Calculated properties

HSE06 on r2SCAN geometries predicts that a Ga atom (bonded to 4 O; 3.72 Å from the defect) at interstitial H (charge -1; as a hydroxyl; nearest metals In at 2.7 Å, In at 2.8 Å, In at 2.8 Å, Ga at 2.8 Å and Ga at 2.9 Å) in InGaZnO₄ (amorphous, low density, 4.75 g/cm³) (remark: such values missed their lab check; a learned potential made the glass; it may ionize in a larger cell; metals trap two of the electrons, and in HSE06 such forms are almost never as stable as charge +1; includes a lasting rearrangement of the glass) has a gallium-71 quadrupolar coupling C_Q of 16.3 MHz.